DFT (PBEsol) predicts that a thin (010)-oriented layer of Sr3Al2Ge2 (about 7 Å thick) has a density of states within about 0.2 eV of the Fermi energy of 0.620 states/eV per atom.
DFT-LDA gives a thin (0001)-oriented layer of MgGa2 (about 10 Å thick, with In for the outermost Ga) (remark: doubtful) a density of states within about 0.2 eV of the Fermi energy of 0.473 states/eV per atom.
optPBE-vdW gives the (10-11) surface of Co4Pd (space group R-3m) (6.6 Å film) a density of states within about 0.2 eV of the Fermi energy of 1.159 states/eV per atom, a spin polarisation near the Fermi level of -72.10 % and a maximum site-projected spin moment of 1.917 Bohr magnetons.
DFT (PBEsol) predicts that a thin (100)-oriented layer of LaPtAuAl2 (about 9 Å thick (on the ordered crystal's own axes), with Cd for the outermost Al) has a density of states within about 0.2 eV of the Fermi energy of 0.661 states/eV per atom.
HSE06 hybrid DFT predicts that Mg3PdCu (space group Cmcm) has a density of states within about 0.2 eV of the Fermi energy of 0.294 states/eV per atom.
DFT (PBEsol) predicts that Sc2MoGa5 (space group I4mm) has a density of states within about 0.2 eV of the Fermi energy of 0.438 states/eV per atom, a Voigt–Reuss–Hill shear modulus of 44.23 GPa, a Hill Young's modulus EH of 117.3 GPa, an elastic modulus C11 of 143.8 GPa, an elastic modulus C12 of 108.4 GPa and an elastic modulus C13 of 79.83 GPa.
r2SCAN+D3(BJ) gives the LaC8 (10-11) surface (space group P6/mmm) (6.3 Å film) a density of states within about 0.2 eV of the Fermi energy of 0.159 states/eV per atom.
rev-vdW-DF2 gives the Ca2Pd6As3 (10-10) surface (space group P-62m) (12.6 Å film) a density of states within about 0.2 eV of the Fermi energy of 0.367 states/eV per atom.
HSE06 hybrid DFT predicts that the CoAg2Cu3 (10-10) surface (space group P-3m1) (6.9 Å film) (remark: doubtful: the cells may be in different spin or electronic states, so their differences needn't come from the stated change) has a density of states within about 0.2 eV of the Fermi energy of 0.247 states/eV per atom, a spin polarisation near the Fermi level of -12.87 % and a maximum site-projected spin moment of 2.131 Bohr magnetons.
mBEEF gives BaInGa2Ge (space group C2) a density of states within about 0.2 eV of the Fermi energy of 0.273 states/eV per atom.
DFT (PBEsol) predicts that the Ba2SrPd (010) surface (space group Immm) (6.1 Å film) has a density of states within about 0.2 eV of the Fermi energy of 1.060 states/eV per atom.
DFT-LDA predicts that VPtSe3Te (space group Pm) has a density of states within about 0.2 eV of the Fermi energy of 0.461 states/eV per atom, a spin polarisation near the Fermi level of 59.47 % and a maximum site-projected spin moment of 0.942 Bohr magnetons.
HSE06 hybrid DFT predicts that the ZrTa2Nb3 (110) surface (space group P4/mmm) (4.7 Å film) (remark: doubtful) has a density of states within about 0.2 eV of the Fermi energy of 1.026 states/eV per atom.
HISS predicts that the EuIrSn2 (010) surface (space group Cmcm) (16.5 Å film) has a density of states within about 0.2 eV of the Fermi energy of 0.331 states/eV per atom, a spin polarisation near the Fermi level of 3.67 % and a maximum site-projected spin moment of 6.993 Bohr magnetons.
r2SCAN meta-GGA predicts that the Sr6Zn5Al (010) surface (space group Cmmm) (16.2 Å film) has a density of states within about 0.2 eV of the Fermi energy of 0.800 states/eV per atom.
rVV10 predicts that NiSn3 (space group P63/m) has a density of states within about 0.2 eV of the Fermi energy of 0.382 states/eV per atom.